Calculated properties

Formula & Symmetry & System & Theory & Remark & Result \\
\hline
gaseous VO(OiPr)2⁺ & - & singlet, cation of: diisopropoxooxovanadium & ωB97X-D3(BJ) & - & min. V-O distance (centre to ligand) 1.539 Å; largest V–O separation between centre and ligand 1.689 Å; smallest angle subtended at vanadium by two bonded oxygen atoms 113 deg; widest O–V–O angle 114 deg \\
BN & F-43m & Sb on N's site at the intrinsic stacking fault on (111), charge 0 & PBEsol on r2SCAN geometries & not checked against measurements & ΔE_seg (site adjacent to the fault plane, nearest position, negative = segregation favored) -0.410 eV \\
gas-phase reaction SiEt2 → SiEt + Et & - & - & CCSD(T)//PBE0-D3(BJ) & - & BDE_298 291.4 kJ/mol \\
amorphous SiO2 with 4.1×10¹⁴ OH/cm² & - & tetrakis(dimethylamido)titanium adsorbed on a full inhibitor layer of bis(dimethylamino)dimethylsilane (bound by SiMe2(NMe2)2 + H* → SiC4H12N* + C2H7N; 2.1 per nm²), less one molecule per cell,, in-plane cell area 1.45 nm² & transition-state theory on r2SCAN+rVV10 & not checked against measurements; one patch of a glass that a learned potential made; the reference layer relaxed to a lower form; the slab has a lower form; with estimated vibrations & Arrhenius Ea for molecular desorption at 250 °C 0.65 eV; log10(ν_des / s⁻¹) for desorption of the intact molecule at 250 °C 18.8; base-10 logarithm of the rate constant for desorption of the intact molecule in s⁻¹ at 150 °C 11.1; base-10 logarithm of the rate constant for desorption of the intact molecule in s⁻¹ at 250 °C 12.6 \\
zinc-blende boron arsenide & - & Sn_B, charge state +1 & r2SCAN + T-matrix & not checked against measurements & ν_res for phonon scattering 3.0 THz \\
monoclinic hafnium oxide & P2_1/c & Si_Hf & HSE & - & d_min(Si–O), q = -1 1.66 Å; Si dopant offset from the lattice site at q = -1 0.61 Å; d_min(Si–O), q = -2 1.77 Å; Si dopant offset from the lattice site at q = -2 0.47 Å \\
gaseous AsO2⁻ & - & singlet, anion of: arsenic dioxide & ωB97X-D3(BJ) & - & zero-point energy correction 0.138 eV \\
cubic gallium phosphide (GaP) & F-43m & intrinsic stacking fault (ISF) on (111), 3% tensile strain normal to the plane, including the work done against the constant normal stress & r²SCAN & not checked against measurements & fault energy per unit area 31.9 mJ/m² \\
hydrogenated amorphous silicon carbonitride (a-SiCN:H, 21 at.% H, Si46N32C26H28 cell) & - & one Xe atom, transition-state geometry, one cell's bottleneck, ring composition 11 Si, 5 C, 6 N, center 1.83 Å from the nearest unperturbed host atom, shortest guest–host distance 2.49 Å (Xe–H) & r2SCAN+rVV10 & the glass is a bond-switching model & ω_harm of the guest (highest mode, fixed host) 140 cm-1; 2nd highest harmonic frequency of the guest (host atoms fixed) 70 cm-1 \\
orthorhombic La4C2Cl5 & Immm & r²SCAN geometry, a < b < c setting & HSE06 + Boltzmann transport with a constant relaxation time & the same calculation in r2SCAN missed its lab check on Hall coefficients for a constant mean free path; without dispersion, so weakly bound layers or chains may lie too far apart; a component's sign depends on the scattering that is assumed; may not be converged; so anisotropic that a polycrystal's value can lie far from the mean; numerically unsure, as it hardly conducts in one direction & low-field ordinary Hall constant at 295 K for a field applied along the a direction (positive if hole-like) -35.9 ×10⁻¹⁰ m³/C; ordinary RH (B ∥ b, B → 0, 295 K) -20.3 ×10⁻¹⁰ m³/C; ordinary Hall resistivity per unit field ρH/B at 295 K for weak B along c (negative for electron-like conduction) -20.1 ×10⁻¹⁰ m³/C; direction-averaged initial slope dρ_H/dB of the ordinary Hall resistivity at 295 K (negative if electron-like) -25.4 ×10⁻¹⁰ m³/C \\
CoCp adsorbed on Al/Co-terminated CoAl(110) & - & - & optB88-vdW//rev-vdW-DF2 & the same calculation in rev-vdW-DF2 missed its lab check & formation energy E_f with respect to solid cobalt and gaseous CH4 and H2 4.85 eV \\
CuCl2(001) & - & ligand transfer Cl* + Al(CH3)3 → CH3* + AlCl(CH3)2, which hands CH3 to a top Cu atom (originally bonded to 4 Cl), 1.67 nm² cell & r2SCAN+rVV10 & not checked against measurements; a lower magnetic state may exist; its electronic state is in doubt & binding energy of the reactant on the surface before reaction (negative if bound) -0.49 eV; energy of reaction between the separated reactants and the separated products -0.18 eV; ΔE from separated reactants to adsorbed products, prior to desorption -0.47 eV; product desorption energy 0.29 eV \\